Calculated properties

hydroxylated α-cristobalite SiO$_{2}$(101) (single silanols, 4.9 OH/nm²), band of the O-H stretch of hydrogen-bonded OH bonded to In and Si (one mode per cell) at the reacting site after the step In-O-H* + HfCl4 → In-O-HfCl3* + HCl (earlier: InMe3 binds at O-H and loses Me as CH4, then H2O replaces the grafted group's Me with OH, releasing CH4 (twice)), cell covering 1.6 square nanometres; rev-vdW-DF2 (remark: the product may have lower forms); average interatomic distance in the bonds that stretch: 1.003 angstrom